First-principles data

* WMoS2Te2 in P3m1, #156, Nb dopant on a W site (Nb_W), 1/4 substitution: rev-vdW-DF2 a 3.373 Å, lattice constant c 13.16 Å, average distance from the impurity site to the 6 nearest atoms 2.613 Å, ΔV_atom/V_atom 0.619 %
* HfZrC2 in P-6m2, #187: PBEsol a 3.338 Å, lattice constant c 5.155 Å, mass density 9.803 g/cm^3, mean nearest-neighbour (NN) spacing 2.311 Å, mean C–neighbor distance (6 nearest neighbors) 2.319 Å